DFT results

Ga₂Al₂N₃P (P3m1, No. 156), +1.6% biaxial strain in the (0001) plane, other dimensions held / LDA / DOS within ~0.2 eV of E_F 0.047 states/eV per atom / total energy per atom referenced to zero strain 7.106 meV/atom / mean biaxial stress (tension positive) 5.494 GPa
HfTaB₄ (P6/mmm, No. 191), on the lattice of HfZrB4 / AM05 / DOS within ~0.2 eV of E_F 0.233 states/eV per atom
GaAl₃N₃As (Amm2, No. 38), on the lattice of GaAl3N3P / PBEsol / DOS within ~0.2 eV of E_F 0.092 states/eV per atom
IrPt₄ (I4/m, No. 87), +2% uniaxial strain along [110], other dimensions held / MS-PBEl / DOS within ~0.2 eV of E_F 1.492 states/eV per atom / total energy per atom referenced to zero strain 7.704 meV/atom / σ (uniaxial, tension positive) 7.940 GPa
Ca₄GaSb (P4/mmm, No. 123) / PBEsol / DOS within ~0.2 eV of E_F 0.424 states/eV per atom / polycrystalline shear modulus in the Voigt-Reuss-Hill approximation 19.31 GPa / Young's modulus (Voigt–Reuss–Hill average) 48.33 GPa / elastic constant C11 54.42 GPa / elastic constant C12 27.38 GPa / elastic constant C13 15.05 GPa
FePt₂Ni (P4/mmm, No. 123), -1.5% uniaxial strain along [001] / r²SCAN+rVV10 / DOS within ~0.2 eV of E_F 0.596 states/eV per atom / ⟨v_F⟩ 4.264 10⁵ m/s / spin polarization ratio near the Fermi energy -56.02 % / largest on-site spin moment 3.440 Bohr magnetons
HfTiHg (P4/nmm) / MS2 / DOS within ~0.2 eV of E_F 0.993 states/eV per atom
TaVWRu (P4mm, No. 99), -4.5% uniaxial strain along [110] / HSE06 / DOS within ~0.2 eV of E_F 0.282 states/eV per atom / ⟨v_F⟩ 4.379 10⁵ m/s / total energy per atom referenced to zero strain 29.60 meV/atom / σ (uniaxial, tension positive) -13.02 GPa
BaCaZn₂Sn₂ (P3̄m1, No. 164) / PBEsol / DOS within ~0.2 eV of E_F 0.215 states/eV per atom / polycrystalline shear modulus in the Voigt-Reuss-Hill approximation 30.33 GPa / Young's modulus (Voigt–Reuss–Hill average) 73.69 GPa / elastic constant C11 106.2 GPa / elastic constant C12 23.17 GPa / elastic constant C13 29.01 GPa
Y3Ag2In (P4/mmm) / r2SCAN / DOS within ~0.2 eV of E_F 0.663 states/eV per atom / orientationally averaged unscreened plasma frequency 3.757 eV / Drude plasma frequency for light polarized in the basal plane 3.915 eV / intraband plasma frequency ω_p (E ∥ c) 3.421 eV / orientationally averaged ρλ figure of merit 16.29 10⁻¹⁶ Ω m² / resistivity–mean free path product in the basal plane 15.35 10⁻¹⁶ Ω m²
Y2AlSi2 (Immm), +1% biaxial strain in the (001) plane, other dimensions held / r2SCAN / DOS within ~0.2 eV of E_F 0.462 states/eV per atom / total energy per atom referenced to zero strain 2.635 meV/atom / mean biaxial stress (tension positive) 2.028 GPa
ScIr₂In (Fm3̄m, No. 225) / LDA / DOS within ~0.2 eV of E_F 0.181 states/eV per atom / ⟨v_F⟩ 4.399 10⁵ m/s / elastic constant C44 120.9 GPa / ν_VRH 0.347 / longitudinal wave speed c_L in a polycrystal 4.649 km s⁻¹ / polycrystalline transverse sound velocity 2.247 km s⁻¹